Simulation summary

Q: What does r2SCAN+rVV10 give for the ligand transfer O* + TaF5 → O-TaF4* + F*, which hands F to a top Si atom (originally bonded to 4 O) on a-SiO2 with free OH at 1.4 per nm² (1.45 nm² slab cell) (remark: not checked against measurements; a higher saddle may lie on the way; a lower path may exist; one patch of a glass that a learned potential made; the barrier may be largely the molecule's release from another site; the site is in a strained three-membered ring; the surface is metastable, as it has a lower form)?
A: The intrinsic barrier from the adsorbed state is 1.10 eV, the transition-state energy relative to the separated reactants is -0.27 eV and the overall barrier (largest rise from any state to a later one) is 1.10 eV.